DFT results

single interstitial Li atom in a-SiBCN:H with 8% H, defect charge +1, energetically preferred site of each cell, arithmetic mean over cells; r²SCAN (remark: this method missed its lab check; the glass is a bond-switching model; the guest binds to a flaw of the glass in some cells); distance between Li and the closest atom: 2.06 angstrom
Rh/Ta(110), single adatom at a close-packed step; r2SCAN+rVV10 (remark: this method missed its lab check on metal adatoms; the program warned about an electronic state; the slab's magnetism may be an artefact); E_ads at the step foot (vs. free atom, negative = bound): -7.239 eV
overlayer of Al2O3 on (001)-oriented In0.5Ga0.5As terminated by cations, In atom (bonded to 3 O at 2.08 to 2.29 Å and 2 As at 2.64 to 2.76 Å; 0.3 Å into the In0.5Ga0.5As from the interface) in a stack; HSE (remark: one small model of the interface; the alloy is an ordered stand-in); ground-state intrinsic atomic orbital charge q_IAO of In: 0.89 e
non-crystalline SiO2 carrying 4.1 OH per nm² of surface, C atom (in C6H16N, which has no bond to the surface; bonded to 3 H and C; one of 3 alike) of reacted NEt3 (turned into C6H16N (with H from the slab, with no bond to the surface)), coverage 0.69 × 10¹⁴ cm⁻²; r2SCAN+rVV10 (remark: one small patch, and a learned potential made the glass; the surface is metastable, as it has a lower form; other products may be lower); d_C-H: 1.09 angstrom; r(C-C): 1.51 angstrom; height relative to the topmost heavy atom of the surface before adsorption: 0.7 angstrom